{"compound": "wurtzite AlN", "space_group": "P63mc", "system": "B on Al's site next to a vacancy of Al, charge 0, spin 3/2, about C1 symmetry, nucleus: Al with 4 N at 1.86 to 1.91 Å, 5.28 Å from the atom with the most spin", "method": "HSE06", "remark": "the isotropic part lacks core polarization", "smallest-magnitude principal component of A(²⁷Al) [MHz]": -8.05, "principal ²⁷Al hyperfine coupling of second-largest magnitude [MHz]": -8.86, "largest-magnitude principal value of the ²⁷Al hyperfine tensor [MHz]": -9.06}
{"compound": "alpha-Al2O3", "space_group": "R-3c", "system": "missing Al atom (v_Al), charge -1, spin 1, about C1 symmetry, nucleus: Al with 6 O at 1.82 to 1.97 Å, 1.93 Å from the atom with the most spin", "method": "HSE06", "remark": "the isotropic part lacks core polarization", "smallest-magnitude principal component of A(²⁷Al) [MHz]": -10.1, "principal ²⁷Al hyperfine coupling of second-largest magnitude [MHz]": -12.1, "largest-magnitude principal value of the ²⁷Al hyperfine tensor [MHz]": -12.1}